Computed values

ordered LaZn₂Sn₀.₅Ge₁.₅ (C222), substitutional Al on the Ge site (4-fold site), 1 in 9; PET-MAD-S 1.6 (machine-learned potential); substitution energy -0.31 eV
AlCr₃Nb₂ (R3̄m), substitutional Sn on the Al site, 1 in 4; r2SCAN+rVV10; substitution energy 1.10 eV
PdAl (P213), Hf substituting for Pd, 1 in 16; r2SCAN (remark: doubtful); substitution energy 2.37 eV
Al₁₃Mn₄Si₄ (I4̄m2), substitutional Cu on the Mn site, 1 in 8; PBEsol; substitution energy 1.77 eV
fergusonite TaLuO₄ (C2/c), substitutional Y on the Lu site, 1 in 4; PBEsol; substitution energy -0.27 eV
ordered Cs₀.₇₅Na₀.₂₅Pb (P2₁/m), substitutional Sb on the Pb site (5-fold site), 1 in 16; r2SCAN+rVV10 (remark: doubtful); substitution energy -0.08 eV
γ-H₂CdO₂, substitutional Zn on the Cd site, 1 in 6; HSE06; substitution energy -0.51 eV
Rh₄FeZrMg₂ (P4/mmm), substitutional Ca on the Mg site (site 2 of 2), 1 in 8; r2SCAN; substitution energy 1.41 eV